{"compound": "NiV2O6", "space_group": "#15", "method": "Boltzmann equation in r2SCAN+U", "remark": "without scattering by spins", "ratio of the best direction's lattice thermal conductivity to the worst's at 300 K by the Boltzmann equation in r2SCAN+U": 1.78, "lattice thermal conductivity in its worst direction at 300 K by the Boltzmann equation in r2SCAN+U [W/(m K)]": 2.38, "mean lattice thermal conductivity in r2SCAN+U at 300 K [W/(m K)]": 3.10}
{"compound": "Sr3ScCrO6", "space_group": "#167", "method": "Boltzmann equation in r2SCAN+U", "remark": "without scattering by spins", "ratio of the best direction's lattice thermal conductivity to the worst's at 300 K by the Boltzmann equation in r2SCAN+U": 2.34, "lattice thermal conductivity in its worst direction at 300 K by the Boltzmann equation in r2SCAN+U [W/(m K)]": 5.52, "mean lattice thermal conductivity in r2SCAN+U at 300 K [W/(m K)]": 7.98}
{"compound": "MnTeO3", "space_group": "#62", "method": "Boltzmann equation in r2SCAN+U", "remark": "without scattering by spins", "ratio of the best direction's lattice thermal conductivity to the worst's at 300 K by the Boltzmann equation in r2SCAN+U": 1.35, "lattice thermal conductivity in r2SCAN+U at 300 K in the worst direction [W/(m K)]": 2.06, "mean lattice thermal conductivity at 300 K by the Boltzmann equation in r2SCAN+U [W/(m K)]": 2.37}
{"compound": "Ni2Te3O8", "space_group": "#15", "method": "Boltzmann equation in r2SCAN+U", "remark": "without scattering by spins", "ratio of the best direction's lattice thermal conductivity to the worst's at 300 K by the Boltzmann equation in r2SCAN+U": 1.28, "lattice thermal conductivity in its worst direction at 300 K by the Boltzmann equation in r2SCAN+U [W/(m K)]": 3.33, "mean lattice thermal conductivity at 300 K by the Boltzmann equation in r2SCAN+U [W/(m K)]": 3.68, "mean lattice thermal conductivity in r2SCAN+U at 300 K in grains of 20 nm [W/(m K)]": 1.69}
{"compound": "Cu3VO6", "space_group": "#36", "method": "Boltzmann equation in r2SCAN+U", "remark": "without scattering by spins", "ratio of the best direction's lattice thermal conductivity to the worst's at 300 K by the Boltzmann equation in r2SCAN+U": 3.19, "lattice thermal conductivity in its worst direction at 300 K by the Boltzmann equation in r2SCAN+U [W/(m K)]": 0.69, "mean lattice thermal conductivity in r2SCAN+U at 300 K [W/(m K)]": 1.47}
{"compound": "NiGeO2", "space_group": "#1", "method": "Boltzmann equation in r2SCAN+U", "remark": "without scattering by spins", "ratio of the best direction's lattice thermal conductivity to the worst's at 300 K by the Boltzmann equation in r2SCAN+U": 3.11, "lattice thermal conductivity in its worst direction at 300 K by the Boltzmann equation in r2SCAN+U [W/(m K)]": 1.21, "mean lattice thermal conductivity at 300 K by the Boltzmann equation in r2SCAN+U [W/(m K)]": 2.74, "mean lattice thermal conductivity in r2SCAN+U at 300 K in grains of 50 nm [W/(m K)]": 1.9}
{"compound": "Mn2Sn3O8", "space_group": "C2/m", "method": "Boltzmann equation in r2SCAN+U", "remark": "without scattering by spins", "ratio of the best direction's lattice thermal conductivity to the worst's at 300 K by the Boltzmann equation in r2SCAN+U": 1.94, "lattice thermal conductivity in its worst direction at 300 K by the Boltzmann equation in r2SCAN+U [W/(m K)]": 7.39, "mean lattice thermal conductivity in r2SCAN+U at 300 K [W/(m K)]": 10.8}
{"compound": "AgCrO4", "space_group": "#2", "method": "Boltzmann equation in r2SCAN+U", "remark": "without scattering by spins", "ratio of the best direction's lattice thermal conductivity to the worst's at 300 K by the Boltzmann equation in r2SCAN+U": 4.53, "lattice thermal conductivity in its worst direction at 300 K by the Boltzmann equation in r2SCAN+U [W/(m K)]": 0.80, "mean lattice thermal conductivity at 300 K by the Boltzmann equation in r2SCAN+U [W/(m K)]": 2.40, "mean lattice thermal conductivity in r2SCAN+U at 300 K in grains of 50 nm [W/(m K)]": 1.8}
{"compound": "γ-Fe2WO6", "method": "Boltzmann equation in r2SCAN+U", "remark": "without scattering by spins", "ratio of the best direction's lattice thermal conductivity to the worst's at 300 K by the Boltzmann equation in r2SCAN+U": 1.77, "lattice thermal conductivity in its worst direction at 300 K by the Boltzmann equation in r2SCAN+U [W/(m K)]": 3.51, "mean lattice thermal conductivity in r2SCAN+U at 300 K [W/(m K)]": 4.90}
{"compound": "LiNi3O4", "space_group": "C2/m", "method": "Boltzmann equation in r2SCAN+U", "remark": "without scattering by spins", "ratio of the best direction's lattice thermal conductivity to the worst's at 300 K by the Boltzmann equation in r2SCAN+U": 1.29, "lattice thermal conductivity in its worst direction at 300 K by the Boltzmann equation in r2SCAN+U [W/(m K)]": 9.32, "mean lattice thermal conductivity at 300 K by the Boltzmann equation in r2SCAN+U [W/(m K)]": 10.76}